First-principles data

alpha-Al2O3 (space group R-3c), Ca on Al's site next to Hf on Al's site, charge -1, spin 1/2, about C3 symmetry, nucleus: Al with 6 O at 1.85 to 1.98 Å, 5.12 Å from the atom with the most spin, mean of 3 alike; r2SCAN on HSE06 geometries; quadrupole coupling eQVzz/h of ²⁷Al 2.18 MHz; net spin on the atom (in its Voronoi cell) 0.001 electrons
wurtzite AlN, Li_Al–Si_Al complex, charge 0, spin 1/2, about C1 symmetry, nucleus: Al with 4 N at 1.86 to 1.92 Å, 1.88 Å from the atom with the most spin; HSE06; quadrupole coupling eQVzz/h of ²⁷Al -4.59 MHz; field-gradient asymmetry η 0.54; net spin on the atom (in its Voronoi cell) -0.001 electrons; net s spin on the atom (in its PAW sphere) -0.003 electrons; net p spin on the atom (in its PAW sphere) -0.005 electrons; net d spin on the atom (in its PAW sphere) 0.004 electrons